DFT results

TASK gives tetragonal TaSiP [P4/nmm] a density of states within about 0.2 eV of the Fermi level of 0.198 states/eV per atom.
MVS gives hexagonal Sc3In [P63/mmc] a density of states within about 0.2 eV of the Fermi level of 1.547 states/eV per atom.
HSE gives hexagonal TiAuZn₄ [P6/mmm] a density of states within about 0.2 eV of the Fermi level of 0.398 states/eV per atom.
r²SCAN gives trigonal Zr₃SSe₃Te₂ [P3m1] a density of states within about 0.2 eV of the Fermi level of 0.170 states/eV per atom.
HSE gives LaPdMnGe2 [I-4m2] (-1% biaxial strain in the (110) plane) a density of states within about 0.2 eV of the Fermi level of 0.238 states/eV per atom, a spin polarisation near the Fermi level of 14.56 %, a largest spin moment on one atom of 4.272 μB, an energy relative to the unstrained cell of 2.386 meV/atom and a mean in-plane stress, positive in tension of -1.824 GPa.
MS0 predicts that CaAl2Si2 [P63/mmc] has a density of states within about 0.2 eV of the Fermi level of 0.121 states/eV per atom.
r2SCAN+SOC predicts that tetragonal HgHfPd [P4/nmm] (at the lattice parameters of MgHfPd) has a density of states within about 0.2 eV of the Fermi level of 0.470 states/eV per atom.
rVV10 predicts that Ti4WCo3 [P4/mmm] has a density of states within about 0.2 eV of the Fermi level of 1.021 states/eV per atom.
DFT-LDA predicts that tetragonal Hf₂SiP₃ [P4̄m2] has a density of states within about 0.2 eV of the Fermi level of 0.259 states/eV per atom.
r²SCAN predicts that orthorhombic La₂CuGa [Pmm2] has a density of states within about 0.2 eV of the Fermi level of 0.727 states/eV per atom, a mean Fermi velocity of 2.993 10⁵ m/s, a Drude plasma energy (mean over directions) of 2.964 eV and a resistivity times mean free path, ρλ (mean over directions) of 21.27 10⁻¹⁶ Ω m².
WC gives rhombohedral Ga₅PN₂Sb₂ [R3m] a density of states within about 0.2 eV of the Fermi level of 0.233 states/eV per atom.
DFT-LDA gives orthorhombic Ca₂ScN₃ [Immm] (remark: doubtful: a missing or small moment may come from starting with too little spin, or none) a density of states within about 0.2 eV of the Fermi level of 0.947 states/eV per atom.
HSE predicts that Mg2Nb2Zr [I4/mmm] has a density of states within about 0.2 eV of the Fermi level of 0.725 states/eV per atom.
HSE predicts that MoNi [Pmma] (+2.25% shear strain between [001] and [100]) has a density of states within about 0.2 eV of the Fermi level of 0.616 states/eV per atom, a mean Fermi velocity of 4.194 10⁵ m/s, an energy relative to the unstrained cell of 2.618 meV/atom and a shear stress of 2.923 GPa.
DFT-LDA predicts that tetragonal Ti₂Ru₄RhAl₃ [P4mm] has a density of states within about 0.2 eV of the Fermi level of 0.482 states/eV per atom.
r²SCAN gives monoclinic ordered CaHf₀.₅Zr₀.₅P₂ [P2/m] (at the lattice parameters of Sr₂HfZrP₄) a density of states within about 0.2 eV of the Fermi level of 0.089 states/eV per atom.
r2SCAN+D3(BJ) predicts that BaMgZnGa2 [I-4m2] (-1% uniaxial strain along [110]) has a density of states within about 0.2 eV of the Fermi level of 0.413 states/eV per atom, an energy relative to the unstrained cell of 0.537 meV/atom and a uniaxial stress, positive in tension of -0.788 GPa.
DFT-LDA gives tetragonal Tl₃BiS₄ [I4/mmm] a density of states within about 0.2 eV of the Fermi level of 0.420 states/eV per atom, a shear modulus (Hill average) of 18.49 GPa, a Young's modulus (Hill average) of 50.25 GPa, an elastic constant C11 of 106.7 GPa, an elastic constant C12 of 51.14 GPa and an elastic constant C13 of 36.50 GPa.
GGA-PBEsol predicts that orthorhombic PdAu₃ [Pmm2] (remark: doubtful) has a density of states within about 0.2 eV of the Fermi level of 0.375 states/eV per atom and a mean Fermi velocity of 7.988 10⁵ m/s.
PBEsol+D3(BJ) gives tetragonal BeHgGe₂As₄ [I4̄2m] a density of states within about 0.2 eV of the Fermi level of 0.076 states/eV per atom.
WC predicts that rhombohedral Ta₂GaGe [R3m] has a density of states within about 0.2 eV of the Fermi level of 0.598 states/eV per atom and a mean Fermi velocity of 5.072 10⁵ m/s.
OFR2 gives orthorhombic Hf₂ZrN [Cmmm] a density of states within about 0.2 eV of the Fermi level of 0.441 states/eV per atom and a mean Fermi velocity of 4.004 10⁵ m/s.
HSEsol predicts that D022 NbGa₃ (uniaxially strained by +0.8% along [001]) has a density of states within about 0.2 eV of the Fermi level of 0.099 states/eV per atom, an energy relative to the unstrained cell of 0.871 meV/atom and a uniaxial stress, positive in tension of 2.259 GPa.
HISS predicts that cubic IrCo₇ [Fm3̄m] (at the lattice parameters of IrRh₇) (remark: doubtful: the run may have ended in a false, metastable or unconverged electronic or spin state) has a density of states within about 0.2 eV of the Fermi level of 0.403 states/eV per atom, a spin polarisation near the Fermi level of -62.59 % and a largest spin moment on one atom of 2.292 μB.